Calculated properties

formula, system, functional, remark, result
a-SiO2 (4.1 OH/nm²), "reaction O-H* + Ru(PhEt)(Et-chd) → O-Ru(PhEt)(Et-chd·H)* (Ru(PhEt)(Et-chd) = (1-ethyl-1,4-cyclohexadiene)(ethylbenzene)ruthenium) at a full inhibitor layer of bis(dimethylamino)dimethylsilane (bound by SiMe2(NMe2)2 + H* → SiC4H12N* + C2H7N; 2.1 per nm²), less one molecule per cell,, 1.45 nm² cell", r2SCAN+rVV10, a spectator ligand has slipped on or left its metal; one patch of a glass that a learned potential made; the reference layer relaxed to a lower form; the slab has a lower form, partial charge of the reacting O atom at the transition state from Bader analysis -1.49 e; partial charge of the reacting H atom at the transition state from Bader analysis 0.34 e; partial charge of the reacting Ru atom at the transition state from Bader analysis 0.75 e; partial charge of the reacting C atom at the transition state from Bader analysis -0.22 e
hydroxylated wz-ZnO(0001) slab with a bridging OH surface density of 5.6 nm⁻², "reaction O-H* + Hf(NMe2)4 → O-Hf(NMe2)3* + HNMe2 (Hf(NMe2)4 = tetrakis(dimethylamido)hafnium), 1.08 nm² cell", r2SCAN+rVV10, crowded by its periodic images; the polar slab has an unscreened field, partial charge of the reacting O atom at the transition state from Bader analysis -1.28 e; partial charge of the reacting H atom at the transition state from Bader analysis 0.58 e; partial charge of the reacting Hf atom at the transition state from Bader analysis 2.56 e; partial charge of the reacting N atom at the transition state from Bader analysis -1.16 e
a-Al2O3 (7.2 OH/nm²), "reaction O-[C3H9Si]* + HfCl4 → O-HfCl3* + [C3H9Si]Cl at a full inhibitor layer of (dimethylamino)trimethylsilane (bound by SiMe3(NMe2) + H* → SiC3H9* + C2H7N; 2.7 per nm²), less one molecule per cell,, 1.11 nm² cell", r2SCAN+rVV10, one patch of a glass that a learned potential made; the slab has a lower form, partial charge of the reacting O atom at the transition state from Bader analysis -1.54 e; partial charge of the reacting Si atom at the transition state from Bader analysis 2.91 e; partial charge of the reacting Hf atom at the transition state from Bader analysis 2.59 e; partial charge of the reacting Cl atom at the transition state from Bader analysis -0.68 e
a-HfO2 (6.7 OH/nm²), "reaction O-[C5H13O2Si]* + HfCp2Me2 → O-Hf(C5H5)2Me* + [C5H13O2Si]Me* (HfCp2Me2 = bis(cyclopentadienyl)dimethylhafnium) at a full inhibitor layer of trimethoxy(propyl)silane (bound by Si(nPr)(OMe)3 + H* → SiC5H13O2* + CH4O; 2.5 per nm²), less one molecule per cell,, 1.19 nm² cell", r2SCAN+rVV10, an unconfirmed saddle; one patch of a glass that a learned potential made, partial charge of the reacting O atom at the transition state from Bader analysis -1.49 e; partial charge of the reacting Si atom at the transition state from Bader analysis 3.14 e; partial charge of the reacting Hf atom at the transition state from Bader analysis 2.26 e; partial charge of the reacting C atom at the transition state from Bader analysis -0.55 e
bare W(110), "reaction [C4H9O3P]H* + HfCp2Me2 → [C4H9O3P]Hf(C5H5)2Me* + CH4 (HfCp2Me2 = bis(cyclopentadienyl)dimethylhafnium) at a full inhibitor layer of butylphosphonic acid (bound by BuPO3H2 → PC4H10O3* + ½ H2; 5.4 per nm²), less one molecule per cell,, 1.48 nm² cell", r2SCAN+rVV10, the reference layer relaxed to a lower form, partial charge of the reacting O atom at the transition state from Bader analysis -1.55 e; partial charge of the reacting H atom at the transition state from Bader analysis -0.04 e; partial charge of the reacting Hf atom at the transition state from Bader analysis 2.03 e; partial charge of the reacting C atom at the transition state from Bader analysis 0.00 e
amorphous Si3N4 with 4.3 NH2 and 4.3 NH per nm², "reaction [C5H7O2]* + RuCpEt(CO)2 → [C5H7O2]Ru(C5H5)Et(CO)* + CO (RuCpEt(CO)2 = dicarbonyl(cyclopentadienyl)(ethyl)ruthenium) at a full inhibitor layer of acetylacetone (enol) (bound by Hacac + NH2* → C5H7O2* + NH3; 3.4 per nm²), 1.16 nm² cell", r2SCAN+rVV10, an unconfirmed saddle; one patch of a glass that a learned potential made; the slab has a lower form, partial charge of the reacting O atom at the transition state from Bader analysis -1.17 e; partial charge of the reacting Ru atom at the transition state from Bader analysis 0.93 e; partial charge of the reacting C atom at the transition state from Bader analysis 0.99 e
a-Ta2O5 (4.7 OH/nm²), "reaction O-H* + HfCl4 → O-HfCl3* + HCl at a full inhibitor layer of bis(dimethylamino)dimethylsilane (bound by SiMe2(NMe2)2 + H* → SiC4H12N* + C2H7N; 3.1 per nm²), 1.27 nm² cell", r2SCAN+rVV10, an unconfirmed saddle; one patch of a glass that a learned potential made; the slab has a lower form, partial charge of the reacting O atom at the transition state from Bader analysis -1.29 e; partial charge of the reacting H atom at the transition state from Bader analysis 0.46 e; partial charge of the reacting Hf atom at the transition state from Bader analysis 2.51 e; partial charge of the reacting Cl atom at the transition state from Bader analysis -0.49 e
"Cu2O(100) with a bridging OH density of 5.6 nm⁻², as a model of the native oxide on Cu", "reaction Ru(tmm)(CO)3 → Ru(tmm)(CO)2* + CO (Ru(tmm)(CO)3 = tricarbonyl(trimethylenemethane)ruthenium), 1.43 nm² cell", r2SCAN+rVV10, the saddle may be that of another motion, partial charge of the reacting O atom at the transition state from Bader analysis -1.18 e; partial charge of the reacting Ru atom at the transition state from Bader analysis 0.78 e; partial charge of the reacting C atom at the transition state from Bader analysis 1.00 e
bare (0001) face of ruthenium, "reaction Hf(NO3)4 → HfN4O12* (with its ring open) at a full inhibitor layer of acetic acid (bound by AcOH → C2H3O2* + ½ H2; 7.6 per nm²), 1.57 nm² cell", r2SCAN+rVV10, "an inhibitor lifts off the surface, over an unknown barrier; includes a rearrangement of the surface; the inhibitors move aside, over an unknown barrier", partial charge of the reacting O atom at the transition state from Bader analysis -0.60 e; partial charge of the reacting N atom at the transition state from Bader analysis 0.44 e